DFT results

[PBEsol] Rb2ZnNiCl6 [No. 164]: total magnetic moment per atom = 0.20 μB per atom
[PBE] TiVSi4 [No. 22], -3.6% equibiaxial strain in (100): mean atomic volume = 12.7 Å³/atom
[PBEsol] ordered Mg1.5Zn0.5SiO4 [No. 26]: calculated minimum direct energy gap = 4.144 eV
[PBEsol] HgZn2Sn [No. 216]: calculated energy band gap = 0.00 eV
[PBE+D3(BJ)] ordered MoS1.5Te0.5 [No. 44], +1.6% axial strain along [100] at fixed cross-section: electron effective mass = 0.61 m_e
[LDA] Cd6S2SeTe3 [No. 8], -1% equibiaxial strain in (001): mean atomic volume = 28.6 Å³/atom
[PBE0@PBE] ordered WS1.5Se0.5 [No. 8], at p = 2 GPa: calculated energy band gap = 1.83 eV
[SCAN] MnFeCo3Ni3 [No. 115]: total magnetic moment per atom = 1.65 μB per atom
[PBEsol] Pb3HfTi2O9 [No. 65]: calculated minimum direct energy gap = 2.084 eV
[PBEsol] TiSi4C5 [Imm2] (remark: doubtful): hole conductivity effective mass (directional harmonic mean) = 0.897 m_e
[r²SCAN] BiAlO3 [No. 167]: hole conductivity effective mass (directional harmonic mean) = 1.043 m_e
[PBE] HfSnSi2O8 [No. 119], at the lattice parameters of HfGeSi2O8: average nearest-neighbour interatomic distance = 1.705 angstrom, avg. NN distance at the Sn site (8 neighbors) = 2.170 angstrom
[PBEsol] ZrGeSi2O8 [No. 5]: calculated minimum direct energy gap = 4.475 eV
[PBEsol] TiRuPt2Si8 [No. 65], at p = 12 GPa: a = 6.816 angstrom, lattice constant b = 13.70 angstrom, c-axis lattice parameter = 3.702 angstrom, ρ_calc = 7.341 g/cm³, average nearest-neighbour interatomic distance = 2.446 angstrom, avg. NN distance at the Pt site (8 neighbors) = 2.467 angstrom
[r²SCAN] WFe2B3 [No. 12]: total magnetic moment per atom = 0.71 μB per atom
[LDA] ordered PbSi1.5Ge0.5C2 [No. 160] (remark: doubtful: it includes the strain energy of another functional's geometry): formation energy from the elements = 0.48 eV/atom
[PBE] L10 PdZn: density of states within about 0.2 eV of the Fermi energy = 0.225 states/eV per atom, average electron speed at the Fermi level = 10.48 10⁵ m/s
[PET-MAD-S 1.6 (machine-learned potential)] AuGaSeTe [P3m1]: formation energy from the elements = -0.23 eV/atom
[r2SCAN+rVV10] TaNb2TiCo8 [No. 156] (remark: doubtful): density of states within about 0.4 eV of the Fermi energy = 1.272 states/eV per atom, electron spin polarization in an energy window around EF = -18.33 %, largest local spin magnetic moment μ_spin = 1.675 Bohr magnetons
[r²SCAN] HfZrSiGeTe8, sheet, +2% uniaxial strain along a shortest lattice vector: hole conductivity effective mass (directional harmonic mean) = 1.034 m_e, E(ε) − E(0) = 3.181 meV atom⁻¹, uniaxial stress as force per unit width (positive for tension) = 1.350 N/m
[PBEsol] KSn4P3O12 [No. 161] (remark: doubtful: the result may have an error that comes from the set-up or the analysis): electron effective mass = 1.34 m_e
[revPBE] Nb2HfSi6 [No. 21]: mean atomic volume = 15.4 Å³/atom
[PBE] PbSi4Ge5 [No. 119]: ρ_calc = 4.749 g/cm³, average nearest-neighbour interatomic distance = 2.469 angstrom, a = 4.054 angstrom, c-axis lattice parameter = 29.05 angstrom, avg. NN distance at the Pb site (4 neighbors) = 2.691 angstrom
[PBE] PtNiSi2 [No. 26], +0.8% equibiaxial strain in (010): distance from Ni to its farthest first-shell neighbor = 2.877 angstrom, ε⊥ (normal to the (010) plane) = -0.814 %